Crystal & Space group & System & Method & Remark & Result \\
\hline
amorphous In-Ga-Zn-O (In:Ga:Zn = 4:2:3) & - & In atom (bonded to 6 O at 2.14 to 2.34 Å), no defects, quench #5 & r2SCAN meta-GGA & such values missed their lab check, which had only other elements; a learned potential made the glass & ¹¹⁵In quadrupolar coupling constant C_Q -168 MHz; electric field gradient asymmetry parameter 0.70 \\
Er-doped wurtzite GaN with Er on 8.33% of cation sites & - & zero stress, one Ga$_{44}$Er$_4$N$_{48}$ special quasirandom structure (SQS) & HSE06 hybrid DFT & not checked against measurements & open-circuit LA velocity along c, v$_L$^D 7.33 km/s \\
dissociation step *Ru(CH$_2$CHCHCH$_2$)(CO)$_3$ → *Ru(CH$_2$CHCHCH$_2$)(CO)$_2$ + *CO on the (0001) facet of Ru & - & - & RPBE//rev-vdW-DF2 & - & activation barrier relative to the adsorbed reactant 0.67 eV; transition-state level on the energy profile, with the gas-phase reactant as zero -0.94 eV \\
gas-phase dissociative electron attachment e⁻ + Mo(iPr)F5 → MoF5 + iPr⁻ & - & - & ωB97M-V//ωB97X-D3(BJ) & not checked against measurements & thermochemical threshold E$_{th}$(0 K) 1.27 eV \\
isolated Zn⁰–Se⁰ atom pair & - & spin treatment: unrestricted, state: lowest found & scalar-relativistic r2SCAN & - & N↑ − N↓ at 1.2 Å separation 0.00; N↑ − N↓ at 1.3 Å separation 0.00; N↑ − N↓ at 1.4 Å separation 0.00; N↑ − N↓ at 1.5 Å separation 0.00; N↑ − N↓ at 1.6 Å separation 0.00; N↑ − N↓ at 1.8 Å separation 0.00 \\
amorphous In-Zn oxide (In:Zn = 5:1) & - & In atom (bonded to 5 O; 3.44 Å from the defect) at an O vacancy holding one H (charge +1; as H on metal; the missing O was bonded to 3 In; nearest metals In at 2.1 Å, In at 2.3 Å, In at 2.5 Å, In at 3.1 Å and In at 3.2 Å) & r2SCAN meta-GGA & not checked against measurements; a learned potential made the glass; without the cell's charged background, about 0.2 eV higher per unit of positive charge; with the core hole its sign may differ & initial-state ΔBE(In 1s) vs. the In mean in the defect-free film -0.29 eV; initial-state In 1s core-level binding energy shift relative to the same atom in the defect-free structure 0.02 eV \\
the aqueous equilibrium [NbOF3(OH)(H2O)]⁻ ⇌ [NbOF3(OH)2]²⁻ + H⁺ & - & - & ωB97M-V/C-PCM//B3LYP-D4 with no outer waters and a literature proton hydration energy & the same calculation in ωB97M-V/SMD missed its lab check & negative base-10 logarithm of the acid dissociation constant at 25 °C 12.0 \\
BN & F-43m & interstitial H, charge 0, spin 1/2, about C3v symmetry, nucleus: B with 1 H at 1.31 Å and 3 N at 1.51 Å, with the most spin & HSE06 hybrid DFT & in a test radical the isotropic part was over 25% off the all-electron value & A(¹¹B) principal value (smallest in magnitude) 14.4 MHz; intermediate-magnitude principal value of the ¹¹B hyperfine tensor 14.4 MHz; largest-magnitude principal value of the ¹¹B hyperfine tensor 158 MHz; core spin-polarisation contribution to the ¹¹B Fermi contact term -72.0 MHz \\